DFT results

Crystal	Space group	Theory	Shear elastic modulus [GPa]	E-modulus [GPa]	Lateral contraction ratio ν	Calculated density [g/cc]	Bulk modulus [GPa]	Universal anisotropy index A^U
MgRhIn4	I4/mcm	DFT (r2SCAN)	20.1	55.1	0.37	7.50	71.2	0.18
Ni6SnAs	P4/mmm	DFT (r2SCAN)	77.0	204	0.33	9.56	196	0.21
Ba4AuSb2	R-3m	r2SCAN+rVV10	12.8	33.8	0.32	5.93	31.0	0.13
HfP2S8	P-4n2	r2SCAN+rVV10	7.2	19.1	0.32	2.99	15.6	3.7
C11H15ClN4	P21	r2SCAN+rVV10	4.2	11.5	0.35	1.35	12.9	0.87
Nb4ZnC2P	P-6m2	DFT (r2SCAN)	123	303	0.23	7.23	187	0.10
Rb3CuS2	R-3c	r2SCAN+rVV10	7.0	19.0	0.35	3.17	21.2	0.23
Nb2FeSi2	C2/m	DFT (r2SCAN)	117	291	0.24	6.91	190	0.33
AuSn5As4	I4/mmm	DFT (r2SCAN)	32.9	85.4	0.30	7.66	70.9	1.6
Sm4Mg7Ge6	C2/m	DFT (r2SCAN)	47.9	116	0.21	5.28	65.4	0.19
NbRu5Si4	P4/mmm	DFT (r2SCAN)	98.6	264	0.34	9.07	270	0.88
C5H16N2O11S2U	P-1	r2SCAN+rVV10	14.5	37.8	0.31	2.99	29.8	1.5
ordered Ta1.5Nb0.5Mo	P4/mmm	DFT (r2SCAN)	56.9	157	0.38	13.4	217	0.44
TiCu5Sn2	P4/mmm	DFT (r2SCAN)	40.9	111	0.36	8.56	129	1.5
Ca3YIn4	P4/mmm	DFT (r2SCAN)	23.6	59.7	0.27	4.99	42.5	3.4
Sr4AsNTe	Cmcm	r2SCAN+rVV10	30.0	74.0	0.23	4.57	46.3	0.32